DFT results

At the DFT (r2SCAN) level, Ba3 Ga2 Ge4 O14 (space group P321) shows an ε_inf of 3.41, a frequency of the lowest Γ-point optical mode of 87 cm-1, a max. Gamma-point phonon frequency (incl. LO/TO splitting) of 835 cm-1 and an average frequency of the IR-active modes of 166 cm-1.

According to DFT (r2SCAN), As1 Os1 Sb1 (space group Pmn2₁) has an ε_inf of 18.58, a frequency of the lowest Γ-point optical mode of 105 cm-1, a max. Gamma-point phonon frequency (incl. LO/TO splitting) of 293 cm-1 and an inverse effective dielectric constant (1/ε∞ − 1/ε_0) of 0.0208.

According to DFT (r2SCAN), sodium metaaluminate (NaAlO₂) (space group P4/nmm) has an ε_inf of 2.57, a frequency of the lowest Γ-point optical mode of 156 cm-1, a max. Gamma-point phonon frequency (incl. LO/TO splitting) of 975 cm-1 and a total bandwidth of hyperbolic dispersion of 421 cm-1.

According to DFT (r2SCAN), niobia (Nb₂O₅) (space group P1) has an ε_inf of 4.60, a minimum optical vibrational frequency of 50 cm-1, a max. Gamma-point phonon frequency (incl. LO/TO splitting) of 1013 cm-1, a highest principal index of refraction of 2.19 and a maximum principal value of the niobium Born effective charge tensor of 9.98 e.

At the DFT (r2SCAN) level, B2 O5 Pb2 (space group C2/c) shows an ε_inf of 4.12, a frequency of the lowest Γ-point optical mode of -123 cm-1 and a max. Gamma-point phonon frequency (incl. LO/TO splitting) of 1506 cm-1.

According to DFT (r2SCAN), stannous oxide (SnO) (space group Pmn2₁) has an ε_inf of 6.33.

At the DFT (r2SCAN) level, potassium iodate (KIO₃) (space group Cm) shows an ε_inf of 3.27, a frequency of the lowest Γ-point optical mode of 21 cm-1, a max. Gamma-point phonon frequency (incl. LO/TO splitting) of 818 cm-1 and an average frequency of the IR-active modes of 45 cm-1.

According to DFT (r2SCAN), Al1 Na3 O8 P2 (space group C2/c) has an ε_inf of 2.51, a minimum optical vibrational frequency of 68 cm-1, a max. Gamma-point phonon frequency (incl. LO/TO splitting) of 1199 cm-1 and an inverse effective dielectric constant (1/ε∞ − 1/ε_0) of 0.279.

At the DFT (r2SCAN) level, LiTbCr2O8 (space group P-4n2) shows an ε_inf of 3.38, a frequency of the lowest Γ-point optical mode of 74 cm-1, a max. Gamma-point phonon frequency (incl. LO/TO splitting) of 1033 cm-1 and an average frequency of the IR-active modes of 159 cm-1.

At the DFT (r2SCAN) level, cubic molybdic oxide shows an ε_inf of 11.84, a frequency of the lowest Γ-point optical mode of -466 cm-1 and a max. Gamma-point phonon frequency (incl. LO/TO splitting) of 858 cm-1. Experimentally, MoO3 (Pnma) has an electronic permittivity of 5.31.

At the DFT (r2SCAN) level, H2 P2 Pt1 (space group P2₁/c) shows an ε_inf of 9.56.

According to DFT (r2SCAN), Hg1 O2 Rb2 (space group R-3m) has an ε_inf of 2.54, a frequency of the lowest Γ-point optical mode of 62 cm-1 and a max. Gamma-point phonon frequency (incl. LO/TO splitting) of 672 cm-1.